First-principles data

Formula & Space group & System & Method & Remark & Formation energy [eV] \\
\hline
ordered W0.75Mo0.25S2 & #25 & neutral W-site vacancy (site 3 of 3), 24-atom supercell, elemental reference states & optB88-vdW & doubtful: it includes the strain energy of another functional's geometry & 6.0 \\
In2Na & #191 & neutral Na-site vacancy, 36-site supercell, μ_Na at the Na-rich limit & MACE-MPA-0 (machine-learned potential) & - & 0.7 \\
Au2O & Pn-3m & neutral Au vacancy, 24-atom cell, Au-rich & SevenNet-0 (machine-learned potential) & - & -0.1 \\
IrCuAl2 & Pmmm & neutral Ir vacancy, under -3% of biaxial strain in the (100) plane, 32-atom cell, from the pure elements & DFT-PBE & - & 1.3 \\